Simulation summary

GeSi3 (R3m), -0.8% biaxial strain in the (0001) plane by HSE06 hybrid DFT → theoretical E_gap 1.03 eV
Ba2PtSe (P4/mmm) by r2SCAN meta-GGA (remark: doubtful: two programs disagree under PBEsol) → effective mass of electrons 0.33 m_e
Hf₂TiN₂ (hafnium titanium nitride) (R3̄m, no. 166), shear strain of +3.38% between the [0001] and [11̄00] directions by HSE06 hybrid DFT → theoretical E_gap 0.00 eV
ordered RhCo₂Al₀.₅Ga₂.₅ (I4/mmm, no. 139) by SevenNet-l3i5 (machine-learned potential) → bulk modulus 191 GPa
SrMg₂P₂ (strontium magnesium phosphide) (P3̄m1, no. 164), +2.4% uniaxial strain parallel to [0001] by N12-SX → theoretical E_g (direct) 2.978 eV, strain energy 3.936 meV/atom, uniaxial tensile stress (negative in compression) 2.367 GPa
Cu₂HgSiS₂Se₂ (Fmm2, no. 42) by DFT (PBEsol) → effective mass of electrons 0.10 m_e
TaCu2 (Immm) by r2SCAN meta-GGA → average volume per atom 13.7 Å³/atom
V2CrMo2 (I4mm) by HSE06 hybrid DFT → theoretical E_gap 0.00 eV
ordered Mg₀.₅Cd₀.₅SnO₃ (R3, no. 146) by MACE-MPA-0 (machine-learned potential) → average volume per atom 12.2 Å³/atom
ordered Sn₀.₁Ge₀.₃Si₀.₆ (Imm2, no. 44), -1.5% biaxial strain parallel to (100) by DFT (PBEsol) (remark: without LO-TO splitting) → ω_max(Γ) 485 cm-1
TiWGe (I4mm) by optB88-vdW → electronic density of states near the Fermi level (within about 0.2 eV) 0.456 states/eV per atom, average band velocity magnitude at E_F 3.144 10⁵ m/s, modulus of rigidity (Hill average) 93.69 GPa, E_VRH 240.2 GPa, C11 287.5 GPa, C12 133.6 GPa
Sr2OBrI (C2/m) by r2SCAN meta-GGA → heat of formation -2.61 eV/atom